First-principles data

compound & symmetry & case & method & result \\
\hline
Cd3Zn3S2Te3Se & No. 6 & - & r2SCAN & harmonic average of the effective mass of holes over crystal directions 0.273 m_e; enthalpy of mixing ΔH_mix from the Pm end members Cd3Zn3S2Se4 and Cd3Zn3S2Te4 -2.006 meV/atom \\
Zr2NbCN2 (11-20) surface & No. 164 & thickness t = 9.6 Å & r2SCAN+SOC & density of states within about 0.2 eV of the Fermi energy 0.320 states/eV per atom \\
Mg-Au-In-Hg compound Mg4Au6InHg & No. 10 & - & PET-MAD-S 1.6 (machine-learned potential) & ΔHf -0.44 eV per atom \\
CmCl3 & P63/m & (0001) surface, 6.2 Å film & PBEsol & ionization potential 6.49 eV \\